First-principles data

Y3Ag (Pnma)
functional: r2SCAN
computed band gap: 0.00 eV

Cd3BeS4 (Pmn21)
functional: r2SCAN
formation enthalpy: -0.89 eV/atom